DFT results

Lu5Ge3O [P63/mcm, #193] / r2SCAN / wavelength at the reflectance minimum: 560 nm / reflectance at the dip minimum: 40 %
Sr2SnSb2 [P4/mbm, #127] / r2SCAN+rVV10 / wavelength at the reflectance minimum: 460 nm / reflectance at the dip minimum: 38 %
Ba2Pd3Ag [R-3m, #166] / r2SCAN / wavelength at the reflectance minimum: 560 nm / reflectance at the dip minimum: 42 %
TiCoNiSn [F-43m, #216] / r2SCAN / wavelength at the reflectance minimum: 640 nm / reflectance at the dip minimum: 40 %
K2Cu2Te5 [Cmcm, #63] / r2SCAN+rVV10 / wavelength at the reflectance minimum: 390 nm / reflectance at the dip minimum: 26 %
RuSn [Pm-3m, #221] / r2SCAN / wavelength at the reflectance minimum: 470 nm / reflectance at the dip minimum: 43 %
La2NiSi [R3m, #160] / r2SCAN / wavelength at the reflectance minimum: 560 nm / reflectance at the dip minimum: 47 %
Gd2SnH2 [I4/mmm, #139] / r2SCAN / wavelength at the reflectance minimum: 520 nm / reflectance at the dip minimum: 43 %
BaNiSb2 [Cmcm, #63] / r2SCAN+rVV10 / wavelength at the reflectance minimum: 400 nm / reflectance at the dip minimum: 39 %
Zr3Ru4Zn [P4/mmm, #123] / r2SCAN / wavelength at the reflectance minimum: 500 nm / reflectance at the dip minimum: 48 %
Y4ZrCu5 [P4/mmm] / r2SCAN / wavelength at the reflectance minimum: 410 nm / reflectance at the dip minimum: 32 %
Ca3Rh4In4 [I-43m, #217] / r2SCAN / wavelength at the reflectance minimum: 550 nm / reflectance at the dip minimum: 44 %
La2PTe [R3m, #160] / r2SCAN+rVV10 / wavelength at the reflectance minimum: 740 nm / reflectance at the dip minimum: 18 %
Hf3ZrAg2 [P4mm] / r2SCAN / wavelength at the reflectance minimum: 600 nm / reflectance at the dip minimum: 51 %
Cu2PdIn [F-43m, #216] / r2SCAN / wavelength at the reflectance minimum: 390 nm / reflectance at the dip minimum: 26 %
BaSrIrSi [R3m, #160] / r2SCAN+rVV10 / wavelength at the reflectance minimum: 670 nm / reflectance at the dip minimum: 42 %
Ti3MoPd2 [Cmmm, #65] / r2SCAN / wavelength at the reflectance minimum: 630 nm / reflectance at the dip minimum: 56 %
La3Si5 [Cmcm, #63] / r2SCAN / wavelength at the reflectance minimum: 560 nm / reflectance at the dip minimum: 45 %
NaNi4P3 [P4/mmm, #123] / r2SCAN / wavelength at the reflectance minimum: 510 nm / reflectance at the dip minimum: 34 %
Ta2Ni3Pd4 [C2/m, #12] / r2SCAN / wavelength at the reflectance minimum: 630 nm / reflectance at the dip minimum: 55 %
ScHfPd2 [P4/mmm, #123] / r2SCAN / wavelength at the reflectance minimum: 430 nm / reflectance at the dip minimum: 19 %
Sc3In [Pm-3m, #221] / r2SCAN / wavelength at the reflectance minimum: 470 nm / reflectance at the dip minimum: 34 %
Mg4PdPtSi2 [P-6m2, #187] / r2SCAN / wavelength at the reflectance minimum: 390 nm / reflectance at the dip minimum: 45 %
Cs3Ag2Br6 [I4/mmm, #139] / r2SCAN+rVV10 / wavelength at the reflectance minimum: 500 nm / reflectance at the dip minimum: 4 %
TiZnSb [P4/nmm, #129] / r2SCAN / wavelength at the reflectance minimum: 520 nm / reflectance at the dip minimum: 44 %
RbAu2Tl2 [C2/m, #12] / r2SCAN / wavelength at the reflectance minimum: 500 nm / reflectance at the dip minimum: 44 %
ScTaRuIr [F-43m] / r2SCAN / wavelength at the reflectance minimum: 720 nm / reflectance at the dip minimum: 45 %
Ca2LuSe3 [P-3m1] / r2SCAN / wavelength at the reflectance minimum: 600 nm / reflectance at the dip minimum: 4 %
Y2MgCu2 [C2/c, #15] / r2SCAN / wavelength at the reflectance minimum: 390 nm / reflectance at the dip minimum: 37 %
ordered Y3AsTe0.5Se1.5 [C2/m, #12] / r2SCAN+rVV10 / wavelength at the reflectance minimum: 580 nm / reflectance at the dip minimum: 9 %
MgRh3B [P63/mmc, #194] / r2SCAN / wavelength at the reflectance minimum: 740 nm / reflectance at the dip minimum: 56 %
Zr5CoRu4 [P4/mmm] / r2SCAN / wavelength at the reflectance minimum: 480 nm / reflectance at the dip minimum: 49 %